Calculated properties

With r²SCAN, we obtain for MnPdZnGa [F-43m] an imaginary dielectric function ε_2 (interband only) at 0.5 eV of 18, an imaginary dielectric function ε_2 (interband only) at 0.75 eV of 10, an imaginary dielectric function ε_2 (interband only) at 1 eV of 8.1, an imaginary dielectric function ε_2 (interband only) at 1.25 eV of 7.7, an imaginary dielectric function ε_2 (interband only) at 1.5 eV of 8.7 and an imaginary dielectric function ε_2 (interband only) at 2 eV of 8.7. Calculations on H-LiTa3O8 [Pmma] with r²SCAN yield an average Bader charge of Li of 0.91 e, an average Bader charge of Ta of 3.07 e and an average Bader charge of O of -1.26 e. Calculations on La3GeSe2 [Immm] with r2SCAN+rVV10 yield a ρλ product along the least favorable axis of 31.7 ×10⁻¹⁶ Ω m². Calculations on MnSb3 [Im-3] with r2SCAN+rVV10 yield a minimum Mn–Sb interatomic distance of 2.73 angstrom. With HSE06, we obtain for Cs2Mg3ScF12 [R-3m] a theoretical spin-resolved band gap (one channel) of 9.42 eV. Calculations on Cs5PdAs2 [P63/mmc] with r2SCAN+rVV10 yield a ρλ product along the least favorable axis of 177 ×10⁻¹⁶ Ω m² and a degree of spin polarization of the current of -99 %. With r2SCAN+rVV10, we obtain for Ca4BiTe2I [I4/mmm] a DOS effective mass m_d* of the conduction band of 0.63 m₀, a N_c at 300 K of 1.2e+19 per cm³, a CB1–CB2 separation of 0.00 eV, a m_h* of 0.62 m₀, a density of states effective mass of holes of 0.73 m₀ and a N_v at 300 K of 1.6e+19 per cm³. Calculations on Sn-119 Mossbauer data on eta-AuSn4 [Ccce] with r²SCAN yield an isomeric shift of Sn referred to CaSnO3 or SnO2 of 2.65 mm/s, a quadrupole splitting ΔE_Q of Sn of -0.37 mm/s, a Sn-site V_zz of 4.00 ×10²¹ V/m² and an EFG asymmetry parameter η at the Sn site of 0.80.